Crystal; Symmetry; System; Functional; Remark; Result; expt.
HfZrN; Cmmm; (100) surface, 3.7 Å film; GGA-PBEsol; -; work function 3.79 eV; -
NiAs-type CrTe; -; (112̄0)-oriented surface, 8.1 Å film; r²SCAN; -; theoretical E_gap 0.00 eV; bulk CrTe (B8_1 (NiAs type), P63/mmc): band gap = 0 eV (metallic, no gap)
Be3Mn; Pm-3m; (111) surface, 5.6 Å film; r²SCAN; doubtful; work function 4.90 eV; -
novgorodovaite (CaCH₂O₃Cl); -; neutral chlorine vacancy defect, 32-atom cell; PBE+D3(BJ); -; "net magnetic moment of the simulation cell (spin only) 1 Bohr magnetons; maximum local spin moment 0.060 Bohr magnetons"; -
CdZnO₂; R3m, #160; (112̄0)-oriented surface, 10.0 Å film; MACE-MPA-0+D3(BJ) (machine-learned potential); -; surface energy per unit area 0.88 J/m²; -
LaCu2; P6/mmm; (10-11) surface, 10.5 Å film; GGA-PBEsol; -; density of states N(E) averaged over approximately EF ± 0.2 eV 0.804 states/eV per atom; -
CuAg₃Br₄; P4̄3m, #215; -; PET-MAD-S 1.6 (machine-learned potential); -; formation enthalpy -0.49 eV/atom; -
ZrPtSe₂Te₂; -; 2D form; HSE; doubtful; VBM depth below vacuum 5.20 eV; -